Compound & Symmetry & System & Functional & In Bader charge q (ground state) [e] & Δq$_{Bader}$(In) relative to the pristine bulk [e] \\
\hline
bixbyite In2O3 & Ia-3 & Ti on In's site, charge +1, on the In site with 6 O at 2.13 to 2.23 Å, atom: In with 6 O at 2.16 to 2.28 Å, 3.4 Å from the defect & r2SCAN meta-GGA & 1.94 & 0.00 \\